DFT-LDA gives a sheet of Bi5SbSe2Te7 (space group Cm) (2 layers) a calculated band gap of 0.48 eV.